First-principles data

r2SCAN molecular dynamics predicts that the recoil ejection of F from the surface of initially clean W(110) surface with F at a coverage of 28.3 × 10¹⁴ cm⁻² (single trajectory, topmost F bonded to 1 surface W atom and given 6.796 eV of kinetic energy along the outward normal, 0.85 nm² supercell, T = 0 K) has a F kinetic energy perpendicular to the surface at 6.84 fs of 4.88 eV, a F kinetic energy perpendicular to the surface at 15.42 fs of 2.82 eV, a F kinetic energy perpendicular to the surface at 26.8 fs of 1.62 eV, a F kinetic energy perpendicular to the surface at 38.49 fs of 1.21 eV and a F kinetic energy perpendicular to the surface at 54.56 fs of 0.96 eV.

r2SCAN molecular dynamics predicts that the recoil ejection of F from the surface of amorphous HfO2 with 6.7 OH per nm², then modified (OH replaced by F: 3.3 per nm²) (kick along the outward normal to the F atom, which has 2 F-Hf bonds to the surface and lies 1.93 Å below the highest atom, 1.19 nm² cell at 0 K, one trajectory after a recoil of 9.932 eV) (remark: the fragment may still share charge with the slab where its flight was stopped; a learned potential made the glass) has a F kinetic energy perpendicular to the surface at 48.13 fs of 2.62 eV, a F kinetic energy perpendicular to the surface at 58.63 fs of 2.30 eV and a F kinetic energy perpendicular to the surface at 69.13 fs of 2.09 eV.